Simulation summary

Q: What does HSE03 give for Ba6MgAg (I4/mmm, no. 139)?
A: The mean atomic volume is 52.8 Å3/atom.